Relaxed structures from a DFT study of these cases:
- solid Bi(C15H39N4Si3) (C15H39N4Si3 has SMILES C[Si](C)(C)[N-]CCN(CC[N-][Si](C)(C)C)CC[N-][Si](C)(C)C); molecular crystal
- gaseous Bi(C15H39N4Si3) (C15H39N4Si3 has SMILES C[Si](C)(C)[N-]CCN(CC[N-][Si](C)(C)C)CC[N-][Si](C)(C)C)

They can include metastable forms, forms that only their symmetry keeps from distorting, and reference structures, such as a clean host or a free molecule. Many lattices were held, and may come from another functional.

The crystal (Bi(C15H39N4Si3)), relaxed in rev-vdW-DF2 with the lattice free:
{"group": "R-3", "cell": {"a": 16.072, "c": 15.35}, "sites": [["Bi", "6c", 0, 0, 0.3459], ["C", "18f", 0.0134, 0.7341, 0.2384], ["C", "18f", 0.0155, 0.5203, 0.6888], ["C", "18f", 0.0343, 0.8747, 0.7917], ["C", "18f", 0.0359, 0.8157, 0.4205], ["C", "18f", 0.0474, 0.9455, 0.8645], ["H", "18f", 0.0036, 0.1284, 0.8725], ["H", "18f", 0.0044, 0.8312, 0.4777], ["H", "18f", 0.0068, 0.4794, 0.749], ["H", "18f", 0.0111, 0.3166, 0.4043], ["H", "18f", 0.0196, 0.9071, 0.9274], ["H", "18f", 0.0302, 0.2937, 0.8213], ["H", "18f", 0.0377, 0.4884, 0.6365], ["H", "18f", 0.0396, 0.6104, 0.1077], ["H", "18f", 0.0431, 0.1801, 0.2134], ["H", "18f", 0.047, 0.5838, 0.8864], ["H", "18f", 0.0711, 0.8349, 0.8117], ["H", "18f", 0.072, 0.8134, 0.032], ["H", "18f", 0.1027, 0.8818, 0.4023], ["N", "6c", 0, 0, 0.1586], ["N", "18f", 0.0711, 0.9234, 0.7088], ["Si", "18f", 0.0487, 0.2338, 0.6747]]}

A free molecule (1 Bi, 15 C, 39 H, 4 N and 3 Si atoms), relaxed in rev-vdW-DF2:
62
pbc="F F F"
H -2.599 -0.474 1.782
H -2.085 0.708 3.022
H -2.207 2.253 -0.451
H -3.418 1.408 0.557
H -0.179 2.03 2.449
H -1.328 3.106 1.602
H 0.258 -0.179 2.854
H -0.893 -1.446 3.297
H -2.723 -0.769 -0.484
H -3.274 0.394 -1.698
H 0.008 2.826 -0.506
H 0.989 3.481 0.811
H 0.128 -3.883 3.514
H 1.446 -4.155 2.352
H 0.09 -5.31 2.456
H 0.99 -3.771 -0.717
H -0.634 -3.338 -1.323
H -0.343 -4.935 -0.606
H -2.768 -3.151 2.411
H -2.65 -4.626 1.431
H -3.013 -3.067 0.649
H -3.083 -0.415 -4.214
H -1.668 -1.462 -4.468
H -1.937 -0.046 -5.521
H 1.21 -0.479 -3.744
H 1.45 1.181 -3.13
H 0.94 0.914 -4.808
H -2.63 2.553 -3.157
H -1.526 2.76 -4.53
H -0.963 3.114 -2.877
H 3.553 3.84 0.247
H 4.165 2.603 -0.874
H 5.022 2.929 0.656
H 3.935 -0.44 -0.192
H 3.242 -0.945 1.376
H 4.805 -0.108 1.318
H 2.358 2.921 3.051
H 3.898 2.078 3.31
H 2.363 1.186 3.452
N -1.373 1.05 1.042
N -0.168 -1.564 1.304
N -1.176 0.068 -1.67
N 1.397 1.455 0.325
Bi 0.598 -0.457 -0.453
C -1.753 0.144 2.123
C -2.428 1.304 0.063
C -0.644 2.24 1.473
C -0.583 -0.788 2.461
C -2.453 0.184 -0.984
C 0.469 2.565 0.469
C 0.357 -4.241 2.497
C -0.09 -3.865 -0.521
C -2.419 -3.548 1.443
C -2.014 -0.416 -4.485
C 0.817 0.55 -3.775
C -1.583 2.43 -3.48
C 4.026 2.846 0.192
C 3.802 -0.146 0.862
C 2.888 1.969 2.881
Si -0.571 -3.246 1.192
Si -1.003 0.641 -3.296
Si 2.972 1.536 1.044

A free molecule (1 Bi, 15 C, 39 H, 4 N and 3 Si atoms), relaxed in rev-vdW-DF2:
62
pbc="F F F"
H 0.425 -1.844 2.565
H -1.01 -1.182 3.401
H -1.879 -2.575 -0.03
H -1.101 -3.281 1.417
H -2.409 0.229 2.075
H -3.18 -1.277 1.496
H -0.368 1.117 2.618
H 0.915 0.367 3.575
H 1.138 -2.584 0.517
H 0.282 -3.648 -0.605
H -2.67 -0.595 -0.867
H -3.657 0.613 -0.034
H 4.739 1.671 2.993
H 3.147 1.805 3.773
H 3.484 2.728 2.291
H 3.71 1.302 -0.478
H 3.564 -0.476 -0.573
H 4.969 0.265 0.219
H 2.945 -1.372 3.592
H 4.552 -1.32 2.841
H 3.211 -2.151 2.013
H 2.423 -2.631 -3.47
H 1.264 -3.436 -4.561
H 1.529 -4.066 -2.921
H 0.989 0.119 -3.833
H -0.77 0.245 -3.55
H -0.151 -0.681 -4.932
H -1.62 -3.836 -2.473
H -1.701 -3.237 -4.142
H -2.416 -2.281 -2.82
H 0.044 3.724 -1.349
H 0.316 3.604 0.413
H -0.656 4.931 -0.254
H -2.066 3.054 2.323
H -3.682 2.65 1.695
H -3.076 4.314 1.57
H -3.52 4.458 -1.395
H -4.173 2.806 -1.452
H -2.817 3.256 -2.51
N -1.064 -1.154 1.27
N 1.312 0.476 1.492
N 0.362 -1.611 -1.202
N -1.633 1.179 -0.337
Bi 0.463 0.502 -0.552
C -0.333 -1.046 2.53
C -1.019 -2.478 0.652
C -2.385 -0.531 1.278
C 0.389 0.306 2.602
C 0.267 -2.63 -0.168
C -2.643 0.169 -0.062
C 3.658 1.765 2.797
C 3.88 0.362 0.071
C 3.471 -1.274 2.628
C 1.448 -3.141 -3.515
C 0.037 -0.434 -3.873
C -1.564 -2.926 -3.093
C -0.427 3.857 -0.362
C -2.779 3.254 1.506
C -3.243 3.396 -1.504
Si 3.02 0.335 1.746
Si 0.079 -2.022 -2.861
Si -2.016 2.861 -0.177
